O vacancy with 2 added H atoms near the amorphous HfO2/amorphous InGaZn4O7 interface (0.2 Å into the amorphous HfO2 from interface 1) was studied in TASK (remark: one site in one model; a metastable level in HSE06; the same calculation in HSE06 missed its lab check), where its transition level above valence band of amorphous InGaZn4O7 (+1/0) equals 0.40 eV.

O_i near the a-Al2O3/a-InGaZn4O7 interface (2.3 Å into the amorphous Al2O3 from interface 2, bonded to 3 Al at charge 0, bonded to 3 Al at charge -2) was studied in DFT (r2SCAN) (remark: one site in one model; the defect moves or rebonds away from this site; not converged with the cell's size; the same calculation in HSE06 missed its lab check), where its transition level above valence band of amorphous InGaZn4O7 (0/-2) equals 0.68 eV.